Calculations on cyclo[CCCCHCHCH] adsorbed on Si-terminated tetragonal WSi2(112) precovered with 14.5 Si per nm² (1.24 nm² cell) with rev-vdW-DF2 (remark: the surface itself rearranges; the layer rearranges into a lower form than its reference; the search may have missed a lower arrangement of the layer) yield a net Bader charge of the adsorbate of -2.00 e, an adsorbate-induced work function change of -0.46 eV and a highest harmonic wavenumber of the adsorbate of 3089 cm^-1.
With ωB97M-V/SMD//B3LYP-D4, we obtain for the first transition state in the aqueous cleavage of the Ge-Ge bond of Ge(OH)2F-GeH3 (a cluster model of germanium) by F⁻ (3 further explicit waters, etchant at 1 mol/L, associative path; at this point: Ge-O forms and H transfer) a WBI of the Ge–Ge bond to the leaving group of 0.91, an intrinsic atomic orbital partial charge on the central germanium atom of 1.33 e, a leaving-germanium IAO charge of 0.28 e and a Wiberg bond index (WBI) for the incipient Ge–O bond of 0.30.
Calculations on a shorted capacitor of polar (Pca21) Hf0.5Zr0.5O2 (001) between Ta-ended TaN(111) electrodes (8 cation planes thick, ordered alloy, rock-salt TaN strained to fit the film, abrupt single-domain model, polarization counted from cubic fluorite, with 1/2 O removed for each outermost cation at its top interface, polarized away from the top interface) with r2SCAN+rVV10 (remark: not checked against measurements) yield a mean out-of-plane polar cation–anion off-centring in the bulk material of 0.29 Å.
With PBEsol ΔSCF on r2SCAN+rVV10 geometries, we obtain for a Mg atom (bonded to 6 C, and to F of the surface) of intact adsorbed MgCp2 on HfO2(-111) (monoclinic, fluorinated, F coverage 18.3 nm⁻²) (coverage 0.76 per nm²) (remark: not checked against measurements; the surface is metastable, as it has a lower form; partly dissociated, with a bond stretched by over 18%; a bond of the surface opens) a Mg 2p3/2 core-level shift vs. Mg bonded to 10 C in gas-phase magnesocene of 0.98 eV.
With r²SCAN, we obtain for an In atom (bonded to 5 O; 2.91 Å from the defect) at interstitial H (charge +1; as a hydroxyl; nearest metals Zn at 2.3 Å, Zn at 2.4 Å, In at 2.5 Å, In at 2.7 Å and Zn at 2.9 Å) in amorphous indium-zinc oxide (1:5 In:Zn) (remark: such values missed their lab check, which had only other elements; a learned potential made the glass) a ¹¹⁵In quadrupole coupling C_Q (eQV_zz/h) of 282 MHz and an asymmetry ηQ of the quadrupole coupling tensor of 0.62.
Calculations on an In atom (bonded to 5 O; to 6 O without the defect; 2.77 Å from the defect) at an O vacancy (charge +2; the missing O was bonded to 4 In and 1 Zn; nearest metals Zn at 2.3 Å, In at 2.4 Å, In at 2.4 Å, In at 2.5 Å and In at 2.8 Å) in amorphous indium-zinc oxide (2:1 In:Zn) with r²SCAN (remark: such values missed their lab check, which had only other elements; a learned potential made the glass; includes a lasting rearrangement of the glass) yield a ¹¹⁵In quadrupole coupling C_Q (eQV_zz/h) of 261 MHz and an asymmetry ηQ of the quadrupole coupling tensor of 0.39.
Calculations on AlCl3 adsorbed on the Rh (100) facet with r2SCAN+rVV10//rev-vdW-DF2 (remark: the same calculation in rev-vdW-DF2 missed its lab check on binding energies) yield a harmonic free energy of adsorption at 10 Pa and 200 °C of -1.58 eV, a harmonic free energy of adsorption at 10 Pa and 300 °C of -1.33 eV and a harmonic free energy of adsorption at 10 Pa and 400 °C of -1.08 eV.
With rev-vdW-DF2, we obtain for adsorbed SiH3Cl on NiSi(111) (mixed Ni/Si termination, Cl precoverage 6.9 nm⁻²) (1.16 nm² cell) a d(Si–H) in the adsorbate of 1.49 Å and a d(Si–Cl) in the adsorbate of 2.07 Å.
Calculations on substitutional aluminum on the silicon site in the vicinity of the polar-face 4H-SiC/SiO2 interface (0.6 Å into the 4H-SiC from interface 1, the Si face, (0001), of 4H-SiC against SiO2, at a site bonded to 3 C + 1 O) with r²SCAN (remark: one site in one model; shallow levels aren't counted) yield a thermodynamically stable charge state with EF at the 4H-SiC valence band maximum of 0.00 e and a stable charge state at the CBM of 4H-SiC of -1 e.
With LAK on r2SCAN geometries, we obtain for the F-43m ZnTe host with sodium incorporated at 3.12% of the zinc lattice positions (5.6×10²⁰ cm⁻³) (periodic array of neutral dopants, at the undoped r2SCAN+rVV10 lattice, no spin-orbit coupling) (remark: not checked against measurements) a hole Fermi energy Ev − EF of the undoped host at equal hole density in the rigid-band approximation of 0.161 eV and a Fermi-level DOS of the undoped crystal in the rigid-band approximation (RBA) at the same hole density p of 5.2e+21 per eV per cm³.
Calculations on the oxygen–nitrogen complex (OP–NP) in zinc-blende gallium monophosphide (charge +1, atom: N with 4 Ga at 1.96 to 2.09 Å, part of the defect) with r2SCAN ΔSCF (remark: such values missed their lab check; one k-point can split like atoms by about 0.3 eV) yield a N 1s BE shift referenced to the nitrogen-on-phosphorus defect with charge 0 of 0.43 eV, an initial-state term of ΔEB(N 1s) (reference: N on the P site, defect charge 0) of 0.43 eV and a final-state relaxation contribution to the N 1s BE shift (reference: N on the P sublattice at charge 0) of 0.00 eV.
Calculations on gaseous W(CO)(NO) (name: carbonyl(nitrosyl)tungsten) with binary-encounter-Bethe (BEB) theory on G0W0 levels//ωB97X-D3(BJ) (remark: not checked against measurements) yield a total electron-impact ionization cross section at 50 eV of 13.0 Å², a total electron-impact ionization cross section at 70 eV of 13.6 Å², a total electron-impact ionization cross section at 100 eV of 13.3 Å², a total electron-impact ionization cross section at 200 eV of 10.8 Å², a total electron-impact ionization cross section at 500 eV of 6.48 Å² and a total electron-impact ionization cross section at 1000 eV of 3.97 Å².
Calculations on a mercury atom occupying a titanium lattice site (HgTi) in tetragonal strontium titanium trioxide (I4/mcm) (charge -1, spin 1/2, about C1 symmetry, nucleus: O with 1 Ti at 1.87 Å, 1 Hg at 2.12 Å and 3 Sr at 2.54 to 3.04 Å, 2.12 Å from the atom with the most spin, mean of 2 alike) with r2SCAN on HSE06 geometries (remark: this charge is never the stable one; some of the distortion may be the host's own; in a test radical the isotropic part was over 25% off the all-electron value) yield a ¹⁷O isotropic hyperfine coupling constant of -57.2 MHz and an electron–nuclear dipolar coupling constant T for ¹⁷O (A∥ = A_iso + 2T) of -23.1 MHz.
Calculations on an interstitial N2 molecule in amorphous Ga2O3 (mean over sites beside voids) with r2SCAN + transition-state theory (remark: a learned potential made the glass; not checked against measurements; a lower hop is often missed; one hop doesn't show how mobile it is) yield a decimal logarithm of the lowest-barrier N2 hopping rate per second at 100 °C, charge 0 of -26.6, a decimal logarithm of the lowest-barrier N2 hopping rate per second at 250 °C, charge 0 of -15.5 and a decimal logarithm of the lowest-barrier N2 hopping rate per second at 400 °C, charge 0 of -9.3.
With r2SCAN with semicore states, we obtain for a Zn atom (bonded to 5 O at 1.94 to 2.38 Å) in amorphous gallium-zinc oxide (1:1 Ga:Zn) (defect-free, quenched sample 8) (remark: such values missed their lab check; a learned potential made the glass) a ⁶⁷Zn quadrupolar coupling constant C_Q of 13.3 MHz.
With HSE06 on r2SCAN+rVV10 geometries, we obtain for polar o-ZrO2 with 6.25% of the cations replaced by Er and 1.56% of the O sites left vacant as compensation ((111) film at 0% biaxial strain, one quasi-random Zr30Er2O63 cell, uniform polarization reversal with the polar and spacer layers swapping roles) (remark: not checked against measurements) a barrier height for polarization switching of 31.9 meV per formula unit.
With rev-vdW-DF2, we obtain for Si3H8* scission to SiH3SiH2SiH2* + H* over Ni-terminated δ-phase Ni2Si (100) (lattice axes b < a < c) carrying 2.9 preadsorbed CH2CHCH2 per nm² (1.05 nm² cell) (remark: not checked against measurements; the layer rearranges into a higher form than its reference, and a lower one may exist; an adsorbate has partly split; it may split as it lands) a reaction energy with each species adsorbed separately of -0.15 eV.
With r2SCAN on HSE06 geometries, we obtain for the molybdenum–aluminum complex (MoIn–AlIn) in bixbyite diindium trioxide (Ia-3) (charge +1, spin 1, on the In site with 6 O at a mean 2.18 Å and the In site with 6 O at a mean 2.19 Å, about C1 symmetry, nucleus: Mo with 6 O at 2.01 to 2.17 Å, part of the defect and with the most spin) a net spin within the atom's Voronoi cell of 1.599 electrons.
Calculations on a 3-atom Ni cluster on bare TiC(100) (lowest flat-lying form) with r2SCAN+rVV10 yield a d_min(Ni-Ni) in the cluster of 2.27 Å, a shortest distance to a surface C atom of 1.82 Å, a Q_Bader of the cluster of 0.05 e, a Σm_Hirshfeld over the cluster atoms (spin only) of 2.3 μB and a metal–support adhesion energy of the whole cluster, with the free cluster held in its adsorbed shape (positive if bound) of 7.23 eV.
Calculations on the reaction AlH3(N(CH3)3)* → AlH3* + N(CH3)3* on Al/Co-terminated CoAl(110) precovered with 6.6 Cl per nm² (0.91 nm² cell) with rev-vdW-DF2 (remark: this method missed its lab check on clean surfaces' barriers; the layer rearranges into a higher form than its reference, and a lower one may exist; no saddle was found on the path) yield an E_max(proposed path) − E(adsorbed reactant) of 0.97 eV.
Calculations on interstitial O (charge 0; 2.5 Å into the amorphous InGaZn4O7 from the interface; nearest its centre are O at 0.0 Å, In at 2.1 Å and In at 2.1 Å) in a stack of amorphous Al2O3 film on amorphous InGaZn4O7 with PBEsol on HSE06 geometries (remark: atoms' shifts narrowly missed their lab check; one small model of the interface; includes a wider rearrangement of the stack; atoms move off their sites) yield an initial-state O 1s core-level shift (CLS) in binding energy due to the defect for a single atom at 2.8 Å from its centre (higher in value of 2 inequivalent sites there) of 0.06 eV, an initial-state Zn 2p BE with the defect minus that without it, for one atom 2.8 Å from the defect center of 0.07 eV, an initial-state O 1s BE with the defect minus that without it, for one atom 3.1 Å from the defect center of 0.15 eV, an initial-state O 1s BE with the defect minus that without it, for one atom 3.2 Å from the defect center of 0.15 eV, an initial-state Zn 2p BE with the defect minus that without it, for one atom 3.3 Å from the defect center of 0.04 eV and an initial-state O 1s BE with the defect minus that without it, for one atom 3.4 Å from the defect center of -0.01 eV.
Calculations on the reactant complex of the gas-phase ligand exchange Cu(dmap)2 + BCl3 → Cu(dmap)Cl + BCl2OCH(CH2N(CH3)2)(CH3) (doublet; dmap: 1-dimethylamino-2-propoxide) with ωB97M-V//ωB97X-D3(BJ) (remark: not checked against measurements) yield a ΔH_298 with respect to the isolated reactants of -180.6 kJ/mol.
Calculations on the manganese–arsenic complex (MnGa–AsN) in alpha-gallium mononitride (charge 0, spin 2, about C3v symmetry, nucleus: N with 4 Ga at 1.99 to 2.01 Å, 2.54 Å from the atom with the most spin) with PBEsol on HSE06 geometries yield an a_iso(¹⁴N) of 1.03 MHz, an axial part b of the ¹⁴N hyperfine interaction (A∥ = a_iso + 2b) of 0.14 MHz, a CQ(¹⁴N) of 0.54 MHz and a net spin within the atom's Voronoi cell of 0.020 electrons.
Calculations on the reaction tmeda* → CH3N(CH3)CH2CHN(CH3)CH3* + H* on Al-terminated NiAl(100) (tmeda: tetramethylethylenediamine) with harmonic transition-state theory on r2SCAN+rVV10//rev-vdW-DF2 (remark: the same calculation in rev-vdW-DF2 missed its lab check on barriers) yield a base-10 logarithm of the forward reaction rate constant in s⁻¹ at 200 °C of 1.3, a base-10 logarithm of the forward reaction rate constant in s⁻¹ at 300 °C of 3.4, a base-10 logarithm of the forward reaction rate constant in s⁻¹ at 400 °C of 4.8, a log10 of the reverse reaction rate per site in s⁻¹ at unit coverages and 300 °C of -4.2 and a common logarithm of the reaction probability per molecule striking the surface from the gas at 300 °C of -0.4.
Calculations on hexagonal AlN (P63mc) with Tl substituting for 2.78% of the Al atoms (1.3×10²¹ cm⁻³) (periodic array of neutral dopants, at the undoped r2SCAN lattice, no spin-orbit coupling) with LAK on r2SCAN geometries (remark: not checked against measurements) yield a shift caused by doping in the lowest of the levels split from the top of the valence band of -0.445 eV, a weight of the lowest split VBM level in the spectral function of 17 %, a shift of the second-lowest VBM sublevel (doped − undoped) of 0.061 eV and a spectral weight of the second-lowest sublevel of the split valence band edge of 79 %.
With RPBE//r2SCAN+rVV10, we obtain for the etch step *OH + *OH → *O + H2O(g) (H2O forming from OH and a neighbouring OH; once the site has reacted with 2 HCl) on adsorbate-free (1-102) surface of alpha-phase Al2O3 (1.22 nm² cell) (remark: not checked against measurements; a better way to the gas may need less; the initial surface may have a lower form) an overall energy barrier (largest increase from any state to a subsequent one, including desorption) of 2.76 eV.
With RPBE//rev-vdW-DF2, we obtain for TaCl5* → TaCl4* + Cl* on Si-terminated TaSi2(10-12) with 7.9 Cl nm⁻² preadsorbed (1.53 nm² cell) (remark: the surface itself rearranges; the layer rearranges into a lower form than its reference; the layer has a lower arrangement that the search missed; the saddle has no imaginary mode on a rigid slab; counts from the reactant's rearranged layer; the top may be too high, as its layer is in a higher form than the reactant's; may include a further rebuilding of the surface; the reactant is unbound in this method, so this means little) an activation barrier relative to the adsorbed reactant of 3.38 eV.
With r²SCAN, we obtain for rhodium diffusion by exchange with a vacancy in cobalt disilicide (CoSi2) (Fm-3m) (starting from Rh on Si's site and a vacancy of Si, whose lowest pair has Rh moved to Co's site) a Bader charge of Rh in the lowest-energy configuration of -1.08 e, a magnetic moment of Rh in the lowest-energy state of 0 μB, a ground-state relaxation volume of -6.8 Å^3, a minimum Rh-Si distance in the ground state of 2.39 Å and a minimum Rh-Co distance in the ground state of 2.60 Å.
Calculations on a surface Y atom (bonded to 5 O, and to Cl of the adsorbate; 1.4 Å below the adsorbate-free surface's top heavy atom) beside reacted MoO2Cl2 (split into ClMoO2 (on O and Y) and Cl (on Y)) on fluorinated bixbyite Y2O3(111), with 3.1 bridging F per nm² (coverage 0.52 per nm²) with HSE06 ΔSCF on r2SCAN+rVV10 geometries (remark: its lab check passed, but had no case like this; other products may be lower; less sure for a transition metal in a compound) yield an Y 3d5/2 relative binding energy (substrate line set to zero) of 0.47 eV.
Calculations on the gas-phase protolysis TiFI3 + HF → TiF2I2 + HI with PBE0-D3(BJ)//ωB97X-D3(BJ) (remark: the same calculation in ωB97M-V missed its lab check on transition metals' reaction enthalpies) yield a 298 K reaction enthalpy of -27.5 kJ/mol.
With rev-vdW-DF2, we obtain for solid Yb2(dme)2(C3HF6O)6 (C3HF6O has SMILES [O-]C(C(F)(F)F)C(F)(F)F) (molecular crystal, space group P21/c, 2 formula units per primitive cell, an ordered model of a disordered crystal) a ρ of 2.313 g/cm³ and a length of the unique-axis lattice vector of 18.069 Å.
Calculations on the etch step (*C)3Si• + CH2F2(g) → (*C)3SiF + CH2F(g) (the dangling bond taking F from CH2F2) on SiC (4H polytype, (0001) surface, each top Si singly H-terminated) (0.98 nm² cell) with transition-state theory on HSE06-D3(BJ)//r2SCAN+rVV10 with a ωB97M-V cluster correction (remark: r2SCAN+rVV10 missed its lab check on barriers; on the hexagonally stacked one of this polytype's two terraces; semilocal DFT tends to lower or remove radicals' barriers) yield a log10 of the reaction rate per free site in s⁻¹ from the gas phase at 1 Torr and 25 °C of -11.7, a log10 of the reaction rate per free site in s⁻¹ from the gas phase at 1 Torr and 250 °C of -5.4, a log10 of the reaction rate per free site in s⁻¹ from the gas phase at 1 Torr and 600 °C of -1.7 and a log10 of the rate constant in s⁻¹ for passage from the adsorbed state through the TS at 25 °C of -3.4.